| compound | system | method | remark | result |
|---|---|---|---|---|
| Gd on SiGe(001) | - | r²SCAN with HSE06 band edges | 4f levels left out | electron barrier 0.15 eV; hole barrier 0.89 eV |
| K(110) on Li2O(110) (antifluorite structure) | - | r²SCAN+rVV10 with HSE06 band edges | - | electron barrier 2.57 eV |
| Ti5Sn3 on AlGaN2(000-1) | - | r²SCAN with HSE06 band edges | this method failed its lab check | electron barrier 1.67 eV; hole barrier 2.52 eV |
| cubic YAg(110)/silica(110) [I-42d] interface | - | r²SCAN+rVV10 with HSE06 band edges | this method failed a lab check: a barrier's change between two metals on one substrate | electron barrier 1.93 eV; hole barrier 5.90 eV |
| 1L-MoTe2 channel with an a-Hf0.6Mg0.4O1.6 dielectric | - | r²SCAN with hybrid band edges | a learned potential made the glass; this method failed its lab check | electron barrier 2.439 eV; hole barrier 2.426 eV |
| F_i at the NiSi2(110)/Si(110) interface | 2D concentration of 1.59×10¹⁴ atoms per cm² | HSE06 | another sort of site lies lower; a lone dopant may differ; an idealized interface; the same calculation in r2SCAN failed its lab check | electron barrier 0.25 eV; hole barrier 0.90 eV |
| WIr3/boron arsenide (001) Schottky contact | - | r²SCAN with HSE06 band edges | this method failed its lab check | electron barrier 1.29 eV; hole barrier 0.47 eV |
| ZrOs/3C-SiC(110) Schottky contact | - | r²SCAN with HSE06 band edges | this method failed its lab check | electron barrier 0.63 eV; hole barrier 1.60 eV |
| lutetium monosilicide/AlGaN2(0001) Schottky contact | - | r²SCAN with HSE06 band edges | this method failed its lab check | electron barrier 1.13 eV; hole barrier 3.06 eV |
| cubic Cu3Au(110)/orthorhombic Ba3P4(100) interface | - | r²SCAN+rVV10 with HSE06 band edges | this method failed a lab check: a barrier's change between two metals on one substrate | electron barrier 0.28 eV; hole barrier 0.79 eV |
| orthorhombic scandium monosilicide (111)/tetragonal zirconium silicate (110) interface | - | r²SCAN+rVV10 with HSE06 band edges | this method failed a lab check: a barrier's change between two metals on one substrate | electron barrier 1.29 eV; hole barrier 5.20 eV |
| strontium monosilicide/AlGaAs2(001) Schottky contact | - | r²SCAN with HSE06 band edges | this method failed its lab check | electron barrier 1.04 eV; hole barrier 0.70 eV |
| tantalum trialuminide/β-Ga2O3(100) Schottky contact | - | r²SCAN with HSE06 band edges | this method failed its lab check | electron barrier -0.12 eV; hole barrier 4.30 eV |
| monolayer WSSe (Se side down) on Pd(110) | - | r²SCAN+rVV10 with HSE06 band edges | this method failed a lab check: a barrier's change between two contacts, against spectra | electron barrier 1.234 eV; hole barrier 0.696 eV |
| trigonal IrGe4(0001)/cubic potassium sulfide (111) interface | - | r²SCAN+rVV10 with HSE06 band edges | this method failed a lab check: a barrier's change between two metals on one substrate | electron barrier 1.77 eV; hole barrier 1.59 eV |
| cubic nickel(100)/tetragonal praseodymium oxychloride (001) interface | - | r²SCAN+rVV10 with HSE06 band edges | this method failed a lab check: a barrier's change between two metals on one substrate; 4f levels left out | electron barrier 2.12 eV; hole barrier 3.78 eV |
| Zr replacing Ti at the interface between C49-TiSi2(010) and Si(001) | 2D concentration of 1.69×10¹⁴ atoms per cm² | r2SCAN | an idealized interface; this method failed its lab check | electron barrier 0.41 eV; hole barrier 0.37 eV |
| scandium trialuminide (111)/orthorhombic perovskite-type lanthanum scandate (100) | - | r²SCAN+rVV10 with HSE06 band edges | - | electron barrier 1.89 eV |
| gallium nitride channel with an a-Ge0.7Hf0.3O2 dielectric | - | r²SCAN with hybrid band edges | a learned potential made the glass; this method failed a lab check: barrier for electrons | electron barrier 1.498 eV |
| Cu3Au(111) on Ti-ended PbTiO3(100) (tetragonal perovskite structure) | - | r²SCAN+rVV10 with HSE06 band edges | - | electron barrier 0.95 eV |
| tetragonal Y2BiO2(001)/tetragonal silver tetrafluoroaurate (100) interface | - | r²SCAN+rVV10 with HSE06 band edges | this method failed a lab check: a barrier's change between two metals on one substrate | electron barrier 0.97 eV; hole barrier 1.33 eV |
| iridium oxide/indium arsenide (110) Schottky contact | - | r²SCAN with HSE06 band edges | this method failed a lab check: a barrier's change between two contacts on one III–V crystal; this method failed a lab check: a barrier's change between two nitrides or other such compounds on Si or Ge | electron barrier -0.43 eV; hole barrier 0.68 eV |
| 4H-SiC channel with an a-SiTiO4 dielectric | - | r²SCAN with hybrid band edges | a learned potential made the glass; this method failed a lab check: barrier for electrons | electron barrier 0.787 eV |
| Ti5Si3 on AlGaN2(0001) | - | r²SCAN with HSE06 band edges | this method failed its lab check | electron barrier 0.54 eV; hole barrier 3.65 eV |
| P4/mmm MnPt(001) on Fm-3m MgO(100) | - | r²SCAN+rVV10 with HSE06 band edges | this method failed a lab check: a barrier's change between two metals on one substrate | electron barrier 1.51 eV; hole barrier 5.19 eV |
| rhombohedral Pd20Te7(01-12)/rhombohedral NaInS2(10-14) interface | - | r²SCAN+rVV10 with HSE06 band edges | this method failed a lab check: a barrier's change between two metals on one substrate | electron barrier 0.99 eV; hole barrier 1.81 eV |
| Pd(111) on SrO-ended SrTiO3(001) (cubic perovskite structure) | - | r²SCAN+rVV10 with HSE06 band edges | - | electron barrier 1.74 eV |
| titanium carbide/6H-SiC(000-1) Schottky contact | - | r²SCAN with HSE06 band edges | this method failed its lab check | electron barrier 0.23 eV; hole barrier 2.68 eV |
| niobium(110)/β-NaFeO2-type lithium gallate (010) | - | r²SCAN+rVV10 with HSE06 band edges | - | electron barrier 0.83 eV |
| nickel(111)/orthorhombic perovskite-type lanthanum gallate (120) | - | r²SCAN+rVV10 with HSE06 band edges | the interface didn't stay intact | electron barrier 2.51 eV |
| titanium monosilicide/InGaAs2(110) Schottky contact | - | r²SCAN with HSE06 band edges | this method failed a lab check: a barrier's change between two contacts on one III–V crystal; this method failed a lab check: a barrier's change between two nitrides or other such compounds on Si or Ge | electron barrier -0.16 eV; hole barrier 0.68 eV |
| Ta3Sb/6H-SiC(000-1) Schottky contact | - | r²SCAN with HSE06 band edges | this method failed its lab check | electron barrier 1.42 eV; hole barrier 1.49 eV |